Simulation summary

substitutional Sc on the Al site at the Al3Sc(111)/Ru(0001) coincidence interface, substituting for Al 1.1 Å from the interface plane, one antisite atom per 0.87 nm², matched at 3:13 surface cells, rotated by 16.1°, Ru strained by 2.7% and 2.7% by r²SCAN (remark: not checked against measurements; an idealized interface, with no sites tried inside the Ru) -> segregation energy from substitutional solution in the Al3Sc bulk (negative when the solute is bound) -0.60 eV
clean (100) surface of germanium with p(2×2) ordering of buckled dimers, Si atom (in H8NSi3; bonded to 2 H and N, and to Ge of the surface) of reacted trisilylamine (split into H8NSi3 (on Ge) and H (on Ge)), coverage = 0.78/nm2 by r2SCAN ΔSCF on r2SCAN+rVV10 geometries (remark: its lab check passed, but had no case like this; other products may be lower) -> Si 2p3/2 BE (vs. E_vac of the adsorbate-free surface, one-point calibration to experiment) 105.63 eV
porous organosilicate glass (SiCOH) with two methyl groups to three Si (modelled as Si27C18O45H54), reaction Si-CH3 + H2O → Si-OH + CH4 of one molecule with one Si-CH3 bond, at one 1.84 Å bond picked as typical, with the attacked Si bonded to 3 O and 1 C, and the leaving C to 3 H and 1 Si at angles of 110°, 111° and 111° to the bond by rev-vdW-DF2 on r2SCAN+rVV10 geometries (remark: not checked against measurements; the glass is a bond-switching model) -> pre-reactive complex energy relative to the separated reactants (free molecule and empty glass) -0.44 eV
3C-gallium monophosphide, Ta at the Ga position (TaGa), chemical potentials referenced to the elemental phases by r2SCAN with HSE06 band edges (remark: not checked against measurements) -> ΔHf (EF = E_VBM + Eg/2) 1.95 eV, favoured charge state with the Fermi energy at the middle of the band gap 0.00 e
OH-terminated amorphous SiO2 (4.1 OH nm⁻²), reaction O-H* + Ru(tmm)(CO)3 → O-Ru(CO)3(tmm·H)* (Ru(tmm)(CO)3 = tricarbonyl(trimethylenemethane)ruthenium) at a full inhibitor layer of trimethoxy(propyl)silane (bound by Si(nPr)(OMe)3 + H* → SiC5H13O2* + CH4O; 2.8 per nm²), less one molecule per cell,, 1.45 nm² of surface per supercell by optB88-vdW//r2SCAN+rVV10 (remark: not checked against measurements; one patch of a glass that a learned potential made; the slab has a lower form) -> ΔE_rxn (separated reactants → adsorbed products) -0.61 eV
bare (-111) surface of monoclinic HfO2, ligand transfer O* + NbCl5 → O-NbCl4* + Cl*, which hands Cl to a top Hf atom (originally bonded to 6 O), periodic surface cell, 1.31 nm² in area by r2SCAN+rVV10 -> Bader charge of the reacting Hf atom at the transition state 2.70 e, Bader charge of the reacting O atom at the transition state -1.14 e, Bader charge of the reacting Nb atom at the transition state 2.53 e, Bader charge of the reacting Cl atom at the transition state -0.68 e
addition channel of the gas-phase MoO2Cl2 + BCl3 reaction leading to MoO(BCl2O)Cl3 by PBE0-D3(BJ)//ωB97X-D3(BJ) (remark: not checked against measurements) -> heat of reaction ΔH at 298 K -47.0 kJ/mol
otherwise H-covered Si(001)-2×1, reaction SiCl4(g) → SiCl3* + Cl* (dissociative adsorption; SiCl3 goes to the Ge atom and Cl to the Si atom) at neighbouring atoms of two dimers in one row (bare Si and bare Ge), 2.36 nm² cell by rev-vdW-DF2//r2SCAN+rVV10 (remark: r2SCAN+rVV10 missed its lab check on barriers) -> transition-state energy relative to the adsorbed state 0.17 eV, apparent barrier referenced to separated reactants -0.17 eV, backward reaction barrier 2.27 eV, effective energy barrier (largest climb from any state to any later state on the path) 0.17 eV
elemental silicon-I, pair made of substitutional B and a Mn interstitial defect (B(Si)–Mn(i)), +1 charge state, C_3v configuration by HSE06 at r2SCAN's lattice -> B–Si separation averaged over 4 neighbours of the defect's boron atom (64-site supercell, single-k-point sampling) 2.159 Å
amorphous In-Ga-Zn oxide (In:Ga:Zn = 2:2:1), In atom (bonded to 6 O; 3.63 Å from the defect) at interstitial H (charge -1; as a hydroxyl; nearest metals Ga at 2.7 Å, In at 2.7 Å, In at 2.8 Å, In at 2.9 Å and In at 3.1 Å) by LAK on r2SCAN geometries (remark: such values missed their lab check, which had only other elements; a learned potential made the glass; metals trap two of the electrons, and in HSE06 such forms are almost never as stable as charge +1) -> ¹¹⁵In C_Q -158 MHz
gas-phase dissociation IrH(chd)⁻ → Ir(chd)⁻ + H, chd: 1,3-cyclohexadiene by ωB97M-V//ωB97X-D3(BJ) (remark: not checked against measurements) -> dissociation energy D_0 3.73 eV
Si3H8* dissociation to SiH3SiHSiH3* + H* on Ni-terminated δ-Ni2Si(100) (cell axes ordered b < a < c) by harmonic transition-state theory on optB88-vdW//rev-vdW-DF2 (remark: the same calculation in rev-vdW-DF2 missed its lab check on barriers; the barrier may be too low, as DFT didn't follow the whole path; it probably has a faster way to split) -> log10 γ at 300 °C, γ = reaction probability per gas-surface collision 0.0
amorphous InGaZnO4 with a surface OH density of 6.9 nm⁻², Cl atom (bonded to Ta; Cl-Ta 2.29 Å; one of 2 alike) of intact adsorbed TaCl5, coverage = 0.86/nm2 by HSE06 ΔSCF on r2SCAN+rVV10 geometries (remark: not checked against measurements; one small patch, and a learned potential made the glass; the surface is metastable, as it has a lower form; at best metastable, as a reacted form is lower; a bond of the surface opens) -> Cl 2p3/2 core-electron binding energy shift (ΔCEBE) from Cl attached to Ta by a bond of 2.32 Å in gaseous TaCl5 -1.55 eV
reaction CCCCC* → CCC* + C2* on Si-terminated MnP-type RhSi(011) (axes b < a < c) by r2SCAN+rVV10//rev-vdW-DF2 (remark: not checked against measurements) -> reaction energy for separately adsorbed reactants and products 0.78 eV
anatase TiO2:Te (4 Te_Ti per 8 f.u.), one SQS realization, zero-stress geometry, s.g. P1, axes in the parent anatase setting with a ≤ b, fixed-cell monodomain response at 0 K by r2SCAN+rVV10 with PBEsol's Born charges and ε∞ (remark: this method missed its lab check; the anatase cell is partly reconstructed; functionals give different forms of the anatase cell; the cell is polar, so this may be a frozen ferroelectric's response) -> large-signal εr (E ∥ c, ±1 MV/cm) 36.4, P(1 MV/cm) − P(0) along c in the stiffer sense 2.94 μC cm⁻², stored energy density at 1 MV/cm along c (stiffer field polarity) 1.44 J/cm³, P(1 MV/cm) − P(0) along c in the softer sense 3.33 μC cm⁻², stored energy density at 1 MV/cm along c (softer field polarity) 1.72 J/cm³
gaseous PHMe, name: hydrido(methyl)phosphorus by ωB97X-D3(BJ) -> Hirshfeld charge on P 0.04 e, charge from Hirshfeld population analysis on the lone H bound to the central P -0.01 e, methyl ligand charge (Hirshfeld) -0.03 e, Hirshfeld spin population ρ_spin(P) 0.88, Hirshfeld ρs of the terminal H at the central P 0.03, Hirshfeld spin population on the methyl ligand 0.09
beta-trisilicon tetranitride (P63/m, no. 176), Au at the Si position (AuSi), charge +1, spin 1, about C1 symmetry, nucleus: Si with 4 N at 1.70 to 1.76 Å, 1.76 Å from the atom with the most spin by PBEsol on HSE06 geometries -> site spin magnetisation (Voronoi-cell integration) 0.011 electrons
4H-carborundum, pair made of a C self-interstitial and a F interstitial defect (C(i)–F(i)), 4H polytype, charge -2, spin 1/2, about Cs symmetry, nucleus: F with 4 Si at 1.91 to 2.05 Å, part of the defect, 2.39 Å from the atom with the most spin by DD-PBE0 on HSE06 geometries -> isotropic part of the fluorine-19 hyperfine coupling -6.97 MHz, axial component b of the fluorine-19 hyperfine interaction (A∥ = a_iso + 2b) 3.58 MHz, site spin magnetisation (Voronoi-cell integration) 0.003 electrons
Ti2Ag (I4/mmm, no. 139) by r²SCAN -> unit cell dimension a 2.932 Å, unit-cell parameter c 11.922 Å [experiment: a = 2.96, c = 11.85 Å (MoSi2 type (C11b), converted to the accepted unit cell)]
short-circuited SrRuO3/BaTiO3/SrRuO3 (001) capacitor with a tetragonal P4mm film and SrO-terminated electrodes, 17 cation planes thick, ending in TiO2, cubic perovskite SrRuO3 strained to fit the film, abrupt single-domain model, with Zr in place of all the outermost cations at its top interface, polarized away from the top interface by r2SCAN+rVV10 (remark: the same calculation in HSE06 missed its lab check; a band edge is near the Fermi level in r2SCAN+rVV10, so carriers may spill into the film) -> Schottky barrier for electrons ΦBn (P away from the contact) 0.89 eV, EC − EF at the interface that the polarisation points towards 0.28 eV, EF − EV at the interface that the polarisation points away from 1.33 eV, hole Schottky barrier height with polarization pointing toward the interface 1.93 eV
wurtzite AlN containing 16.7 at.% dysprosium relative to total cations, fully relaxed, single Al40Dy8N48 SQS by r²SCAN (remark: the same calculation in r2SCAN+rVV10 missed its lab check) -> kt² 8.4 %
single Zr atom on a freestanding h-BN sheet, one layer thick, with one B atom removed by r2SCAN+rVV10 (remark: this method missed its lab check) -> adsorption energy at the most stable site, relative to the isolated atom (positive = bound) 11.89 eV, energy of the transition state for crossing the sheet, with the free atom as zero -9.74 eV, most favorable site energy measured from bulk zirconium -5.94 eV, relative energy of the pass-through transition state (zero: Zr atom in its bulk) -3.78 eV, energy of the most strongly bound site measured from the adatom state on the pristine sheet -10.88 eV, energy at the top of the pass-through path measured from the adatom state on the pristine monolayer -8.73 eV
reaction Ti(N(CH3)2)3* → Ti(N(CH3)2)2* + N(CH3)2* on Si-terminated TiSi(210) (axes b < c < a) by rev-vdW-DF2 -> TS Ti···N distance (bond cleavage) 3.58 Å, absolute value of the transition-state imaginary frequency, frozen slab 50 cm^-1, Bader charge on the adsorbate in the transition state (net) -0.13 e, zero-point energy correction to the forward activation energy -0.06 eV
wurtzite ZnO with Ca on 50% of the cation sites, stress-free, one quasi-random Zn24Ca24O48 cell, lowest unconstrained path found for polarization reversal in 48 formula units by PBEsol (remark: not checked against measurements) -> polarization reversal barrier 12.9 meV per formula unit